Compound, Symmetry, Case, Theory, Remark, Result
NbAs, No. 109, "freestanding 2.36 nm (001) film, 16 atomic layers, unlike faces with the top one Nb-terminated", r2SCAN meta-GGA, "this method missed its lab check on elements' work functions; magnetic here, unlike the bulk, perhaps spuriously", average work function of the top and bottom surfaces 4.46 eV
water interstitial (H2O or 2 OH) in a-InGaZnO₄ (quench rate 270 K ps⁻¹), -, "at a site beside a void where it rests at charge 0 as two hydroxyls, with O bonded to Ga at 1.91 Å, In at 2.22 Å, Zn at 2.35 Å, and O bonded to Zn at 2.00 Å, Zn at 2.06 Å, In at 2.25 Å, Fermi level at the conduction band minimum, against water vapour", HSE06 hybrid DFT, "a learned potential made the glass; not checked against measurements, and a related check on crystals missed; without dispersion; one site in one model; includes a lasting rearrangement of the glass", E_f (q = 0) -1.37 eV